First-principles data

At the DFT (r2SCAN) level, tetragonal barium tungsten oxide (+6.75% [001]/[110] shear strain) shows an elastic strain energy of 6.815 meV per atom and a σ_shear of 1.887 GPa.
At the r2SCAN+D4 level, C₁₈H₁₄O₂Se₂ (space group P1̄, no. 2) (ε_biax = +3% in the (001) plane) shows an elastic strain energy of 0.864 meV per atom and a mean in-plane stress (negative in compression) of 0.376 GPa.
At the PET-OMat-S (machine-learned potential) level, ordered In₀.₄Ga₀.₆P₀.₈Sb₀.₂ (space group Cm, no. 8) (uniaxial [010] strain of -2.4%) shows an elastic strain energy of 4.242 meV per atom and a uniaxial stress (tension positive) of -2.291 GPa.
At the MACE-MPA-0 (machine-learned potential) level, AgNiPt₂Si₄ (space group Pm, no. 6) (ε_biax = +3% in the (001) plane, all other strains zero) shows an elastic strain energy of 22.08 meV per atom and a mean in-plane stress (negative in compression) of 7.216 GPa.
At the PET-OMAD-S (machine-learned potential) level, beta-tellurium(VI) oxide (uniaxial [0001] strain of -0.8%) shows an elastic strain energy of 0.350 meV per atom and a uniaxial stress (tension positive) of -1.147 GPa.
According to SevenNet-l3i5 (machine-learned potential), Nb₂Ni₂Zn₃ (space group C2/m, no. 12) (uniaxial [010] strain of -1%) has an elastic strain energy of 0.305 meV per atom and a uniaxial stress (tension positive) of -0.662 GPa.
At the r2SCAN+rVV10 level, C₁₂H₁₆CdN₂S₈ (space group C2/m, no. 12) (ε_biax = +1.6% in the (010) plane) shows an elastic strain energy of 0.574 meV per atom and a mean in-plane stress (negative in compression) of 0.434 GPa.
According to PET-MAD-S 1.6 (machine-learned potential), Mg4CuPdGe2 (space group P-6m2) (+2% uniaxial strain along [1-100]) has an elastic strain energy of 1.821 meV per atom and a uniaxial stress (tension positive) of 1.641 GPa.
According to rev-vdW-DF2, rhombohedral diarsenic tritelluride (ε_biax = +2.25% in the (0001) plane, all other strains zero) has an elastic strain energy of 9.561 meV per atom and a mean in-plane stress (negative in compression) of 2.325 GPa.
According to DFT-PBEsol, InVO4 (space group Cmcm) (+1% biaxial strain in the (001) plane) has an elastic strain energy of 1.454 meV per atom and a mean in-plane stress (negative in compression) of 1.715 GPa.
At the DFT (r2SCAN) level, InAl7N2P6 (space group Pmm2) (+2.4% uniaxial strain along [010]) shows an elastic strain energy of 4.794 meV per atom and a uniaxial stress (tension positive) of 3.525 GPa.
At the MACE-MPA-0 (machine-learned potential) level, FeRu₂V₅ (space group I4/mmm, no. 139) (uniaxial [001] strain of +1%) shows an elastic strain energy of 1.019 meV per atom and a uniaxial stress (tension positive) of 2.488 GPa.
According to MEAM (force field), Cr₃Fe₅ (space group Cmmm, no. 65) (ε_biax = -1% in the (001) plane) has an elastic strain energy of 0.985 meV per atom and a mean in-plane stress (negative in compression) of -1.399 GPa.
According to GFN1-xTB (tight binding), Pd₆Se (space group R3̄m, no. 166) (+2% strain along [11̄00], no Poisson relaxation) has an elastic strain energy of 4.179 meV per atom and a uniaxial stress (tension positive) of 3.302 GPa.
According to SevenNet-0 (machine-learned potential), ordered Hf₁.₅Zr₀.₅Ni₂GaSb (space group C2, no. 5) (+2.4% strain along [001], no Poisson relaxation) has an elastic strain energy of 5.981 meV per atom and a uniaxial stress (tension positive) of 4.203 GPa.
According to DFT (r2SCAN), VSe (space group P63/mmc) (-2.4% biaxial strain in the (10-10) plane) (remark: not the ground state; doubtful) has an elastic strain energy of 10.28 meV per atom.
According to PET-OMat-S (machine-learned potential), Nb₃W₅ (space group Im3̄m, no. 229) (ε_biax = -3.6% in the (001) plane) has an elastic strain energy of 60.59 meV per atom and a mean in-plane stress (negative in compression) of -17.03 GPa.
According to DFT (r2SCAN), Ba₂O₆SnTi (space group P4/mmm, no. 123) (uniaxial [001] strain of -0.75%) has an elastic strain energy of 0.685 meV per atom and a uniaxial stress (tension positive) of -1.962 GPa.
At the r2SCAN+D3(BJ) level, BF₁₅O₃Te₃ (space group P6₃/m, no. 176) (ε_biax = +1.5% in the (0001) plane) shows an elastic strain energy of 0.836 meV per atom and a mean in-plane stress (negative in compression) of 0.590 GPa.
At the EAM (force field) level, Pt5Ag3 (space group Amm2) (+1% biaxial strain in the (001) plane, other dimensions held) shows an elastic strain energy of 4.572 meV per atom and a mean in-plane stress (negative in compression) of 4.612 GPa.
According to DFT (r2SCAN), Sn4Si9C (space group Cm) (-1.6% uniaxial strain along [001]) has an elastic strain energy of 2.862 meV per atom and a uniaxial stress (tension positive) of -2.602 GPa.
At the r2SCAN+D3(BJ) level, C2I4O2Pt2 (space group C2/c) (-0.8% biaxial strain in the (010) plane) shows an elastic strain energy of 0.127 meV per atom and a mean in-plane stress (negative in compression) of -0.088 GPa.
At the PET-OMat-S (machine-learned potential) level, Fe₂La₄OsRhSi₈ (space group Cm, no. 8) (ε_biax = +1.5% in the (001) plane, all other strains zero) shows an elastic strain energy of 6.889 meV per atom and a mean in-plane stress (negative in compression) of 3.801 GPa.
According to DFT (r2SCAN), wurtzite indium monophosphide (ε_biax = -1.6% in the (101̄0) plane) has an elastic strain energy of 5.483 meV per atom and a mean in-plane stress (negative in compression) of -2.156 GPa.